Computed values

rock salt vanadium mononitride
functional: WC
density of states at the Fermi level: 0.895 states/eV per atom
mean Fermi velocity: 4.312 10⁵ m/s

SnHfO4 in Cmmm, +2.4% uniaxial strain along [100]
functional: PBEsol
remark: doubtful
longest distance from O to its first shell of neighbours: 2.124 Å

Hg2Pr in P6/mmm
functional: PBE
remark: not the ground state
net moment: 0.9 μB/atom

AsPSe3 in C2/m
functional: LDA
calculated band gap: 0.2 eV